First-principles data

When TaMgO [P2₁/m] is calculated with r2SCAN, the calculated density is 9.90 g/cm^3, the formation energy with respect to competing phases is 83 meV atom⁻¹, the cohesive energy is 6.07 eV atom⁻¹ and the density of states at the Fermi level is 0.44 per eV per atom.
When Ga₂CoMn₂ [I4/mmm] is calculated with r2SCAN, the calculated density is 7.71 g/cm^3, the formation energy with respect to competing phases is 98 meV atom⁻¹, the cohesive energy is 3.52 eV atom⁻¹ and the density of states at the Fermi level is 0.28 per eV per atom.